When SrCaO2 (#141) is calculated with G₀W₀@r2SCAN, before the exciton, the one-shot GW bandgap before subtracting the exciton binding energy is 5.98 eV.

We ran G₀W₀@r2SCAN, before the exciton on K4CdZnS4 (#23) and found that its one-shot GW bandgap before subtracting the exciton binding energy is 4.27 eV.

We ran G₀W₀@r2SCAN, before the exciton on BeSO4 (I-43d) and found that its one-shot GW bandgap before subtracting the exciton binding energy is 10.61 eV.

We ran G₀W₀@r2SCAN, before the exciton on rock-salt lithium fluoride and found that its one-shot GW bandgap before subtracting the exciton binding energy is 14.83 eV.